Computed values

crystal; symmetry; method; calculated band gap [eV]
Ca4SeSF4; C2/m; evGW0@r2SCAN; 5.34